Computed values

## Na2 O6 Se1 Si1 in R3, (11-20) plane strained biaxially by +2.25%, remaining dimensions unchanged
GGA-PBEsol results
remark: without LO-TO splitting
maximum zone-center phonon frequency (no LO-TO splitting): 739 cm-1

## Be1 Zn2 in I4/mmm
HSE results
remark: without LO-TO splitting
maximum zone-center phonon frequency (no LO-TO splitting): 369 cm-1

## BaCaAs2 in P-6m2, +1% uniaxial strain along [1-100]
GGA-PBEsol results
remark: without LO-TO splitting
maximum zone-center phonon frequency (no LO-TO splitting): 222 cm-1

## At2 Cd1 in R-3m, pressurized to 1.5 GPa
HSE06+D3 results
remark: without LO-TO splitting
maximum zone-center phonon frequency (no LO-TO splitting): 127 cm-1

## Cr1 Nb1 O6 Sr2 in C2/m, uniaxially strained by +2% along [010]
HSE results
remark: not the ground state; without LO-TO splitting
maximum zone-center phonon frequency (no LO-TO splitting): 848 cm-1

## Mg1 Na2 Se4 Si1 in I-42m
LDA+SOC results
remark: without LO-TO splitting
maximum zone-center phonon frequency (no LO-TO splitting): 413 cm-1

## Ag2 Y1 in I4/mmm
r²SCAN results
remark: without LO-TO splitting
maximum zone-center phonon frequency (no LO-TO splitting): 170 cm-1

## Ag1 In2 Sn1 Sr1 in I4mm
SevenNet-0 (machine-learned potential) results
remark: without LO-TO splitting
maximum zone-center phonon frequency (no LO-TO splitting): 146 cm-1

## Be1 Cd2 Te3 in P3m1
GGA-PBEsol results
remark: without LO-TO splitting
maximum zone-center phonon frequency (no LO-TO splitting): 461 cm-1

## Fe4 Ir1 in I4/m
GGA-PBEsol results
remark: without LO-TO splitting
maximum zone-center phonon frequency (no LO-TO splitting): 298 cm-1

## Be3 Cd2 S1 Te4 in R3m
PET-MAD-S 1.6+D3(BJ) (machine-learned potential) results
remark: without LO-TO splitting
maximum zone-center phonon frequency (no LO-TO splitting): 493 cm-1

## Co1 Ta2 in I4/mcm, (001) in-plane biaxial strain of -1%
r²SCAN results
remark: without LO-TO splitting
maximum zone-center phonon frequency (no LO-TO splitting): 325 cm-1

## Cd3 Pb1 S1 Se3 in Pmm2
PET-OMat-S (machine-learned potential) results
remark: without LO-TO splitting
maximum zone-center phonon frequency (no LO-TO splitting): 237 cm-1

## B2Al4AsSb5 in P3m1
PET-OMAD-S (machine-learned potential) results
remark: without LO-TO splitting
maximum zone-center phonon frequency (no LO-TO splitting): 544 cm-1

## arsenopyrite iron arsenic sulfide, pressurized to 3 GPa
r²SCAN results
remark: without LO-TO splitting
maximum zone-center phonon frequency (no LO-TO splitting): 467 cm-1

## Au2 S2 Se2 Si1 Zn1 in C2, fixed Ag2ZnSiSe2S2 cell
GGA-PBEsol results
remark: without LO-TO splitting
maximum zone-center phonon frequency (no LO-TO splitting): 470 cm-1

## Na3HgF6 in R3, at 4 GPa
PET-MAD-S 1.6 (machine-learned potential) results
remark: without LO-TO splitting
maximum zone-center phonon frequency (no LO-TO splitting): 461 cm-1

## Pb3 Si3 Sn2 in Cmm2
r²SCAN results
remark: without LO-TO splitting
maximum zone-center phonon frequency (no LO-TO splitting): 368 cm-1

## Hf1 O8 Ti1 W2 in Cmmm
PET-OMAD-S (machine-learned potential) results
remark: without LO-TO splitting
maximum zone-center phonon frequency (no LO-TO splitting): 781 cm-1

## wurtzite beryllium oxide, +6.75% [1-100]/[11-20] shear strain
PBEsol+D3(BJ) results
remark: without LO-TO splitting
maximum zone-center phonon frequency (no LO-TO splitting): 885 cm-1
experiment: unstrained BeO (bromellite, P63mc): highest zone-centre phonon = 1097 cm⁻¹ (Raman)

## Ca1 La2 Te3 in P-3m1
AM05 results
remark: without LO-TO splitting
maximum zone-center phonon frequency (no LO-TO splitting): 171 cm-1

## Al2 Cu1 Ni1 in I-4m2
MACE-MPA-0 (machine-learned potential) results
remark: without LO-TO splitting
maximum zone-center phonon frequency (no LO-TO splitting): 372 cm-1

## Hf1 Nb1 Sn1 Ti1 in P4mm
r²SCAN results
remark: without LO-TO splitting
maximum zone-center phonon frequency (no LO-TO splitting): 252 cm-1

## P2 Re1 V1 in P-3m1
GGA-PBEsol results
remark: without LO-TO splitting
maximum zone-center phonon frequency (no LO-TO splitting): 454 cm-1